Computed values

Within DFT (r2SCAN), an In atom (bonded to 6 O; 2.99 Å from the defect) at an O vacancy holding two H (charge +2; as one H on metal and a hydroxyl; the missing O was bonded to 1 In, 1 Ga and 2 Zn; nearest metals In at 1.8 Å, Zn at 2.0 Å, Zn at 2.2 Å, Ga at 2.4 Å and Zn at 3.6 Å) in amorphous phase of In-Ga-Zn-O with 2:1:1 cation stoichiometry (remark: not checked against measurements; a learned potential made the glass; without the cell's charged background, about 0.2 eV higher per unit of positive charge; with the core hole its sign may differ) is found to have an initial-state In 1s binding-energy shift (relative to its element's mean in the defect-free film) of -0.27 eV and an initial-state In 1s binding-energy shift (relative to the same atom without the defect) of 0.47 eV.
Within DFT-LDA, Lu-substituted wurtzite AlN (8.33% cation-site substitution) ((0001) film at +3% biaxial strain, one quasi-random Al44Lu4N48 cell, single domain) (remark: not checked against measurements) is found to have an elastic constant C11 of 317 GPa, an elastic constant C12 of 111 GPa, an elastic constant C13 of 117 GPa, an elastic constant C33 of 235 GPa and an elastic constant C44 of 121 GPa.